Computed values

## WSi2 (tungsten disilicide) in I4/mmm, C11b phase, under uniaxial compressive stress along [110]
r²SCAN results
remark: past the first instability in r2SCAN
stiffness of the softest long-wavelength acoustic wave (at 16% compressive strain): 56.1 GPa